When SnZnPSb [Cc] is calculated with r2SCAN, the lattice constant a is 8.466 Å, the lattice constant b is 8.480 Å and the lattice constant c is 7.293 Å.